{"compound": "AlN", "space_group": "P63mc", "system": "Ge on Al's site at the I2 stacking fault on (0001), charge +1", "method": "HSE06 on r2SCAN geometries", "remark": "not checked against measurements", "segregation energy (on the site nearest the fault plane, negative if bound, from the side of the polar fault on which the guest's energy is lower) [eV]": 0.230, "segregation energy (on the lowest site near the fault, negative if bound, from the side of the polar fault on which the guest's energy is lower) [eV]": 0.001}